DFT results

Within r2SCAN+rVV10, a free-standing (211) slab of antipolar orthorhombic (Pbca) ZrO2 with 5 cation layers (indexed on a 10.1 × 5.3 × 5.1 Å cell, at -3% biaxial strain, bare) (remark: this method missed its lab check) is found to have a percent change in the distance between cation planes 1 and 2 with respect to the bulk (counting inward from each surface and averaging the two) of 2.0 % and a percent change in the distance between cation planes 2 and 3 with respect to the bulk (counting inward from each surface and averaging the two) of 0.4 %. the 13-cation-layer α-Ga2O3(10-10) slab (corundum, R-3c) in vacuum (indexed on a 5.0 × 5.0 × 13.4 Å cell, bare) was studied in r2SCAN+rVV10 (remark: this method missed its lab check), where its percent change in the distance between cation planes 1 and 2 with respect to the bulk (counting inward from each surface and averaging the two) equals -28.2 %, its percent change in the distance between cation planes 2 and 3 with respect to the bulk (counting inward from each surface and averaging the two) equals 15.6 %, its percent change in the distance between cation planes 3 and 4 with respect to the bulk (counting inward from each surface and averaging the two) equals -6.0 %, its percent change in the distance between cation planes 4 and 5 with respect to the bulk (counting inward from each surface and averaging the two) equals 2.6 %, its percent change in the distance between cation planes 5 and 6 with respect to the bulk (counting inward from each surface and averaging the two) equals -1.6 % and its percent change in the distance between cation planes 6 and 7 with respect to the bulk (counting inward from each surface and averaging the two) equals 0.4 %. Within r2SCAN+rVV10, a free-standing (100) film of 6 cation layers cut from α-PbO2-type (Pbcn) TiO2 (indexed on a 4.5 × 5.5 × 4.9 Å cell, with 1 H2O taken up on each face per 27 Å² cell) (remark: not checked against measurements) is found to have a percent change in the distance between cation planes 1 and 2 with respect to the bulk (counting inward from each surface and averaging the two) of -0.1 %, a percent change in the distance between cation planes 2 and 3 with respect to the bulk (counting inward from each surface and averaging the two) of -0.3 % and a percent change in the distance between cation planes 3 and 4 with respect to the bulk (counting inward from each surface and averaging the two) of -0.1 %. a Pbcn HfO2 (011) slab in vacuum (8 cation layers) (indexed on a 4.9 × 5.7 × 5.2 Å cell, with 3 H2O taken up on each face per 38 Å² cell) was studied in r2SCAN+rVV10 (remark: not checked against measurements), where its percent change in the distance between cation planes 1 and 2 with respect to the bulk (counting inward from each surface and averaging the two) equals -0.9 %, its percent change in the distance between cation planes 2 and 3 with respect to the bulk (counting inward from each surface and averaging the two) equals 1.0 %, its percent change in the distance between cation planes 3 and 4 with respect to the bulk (counting inward from each surface and averaging the two) equals 0.4 % and its percent change in the distance between cation planes 4 and 5 with respect to the bulk (counting inward from each surface and averaging the two) equals -0.4 %.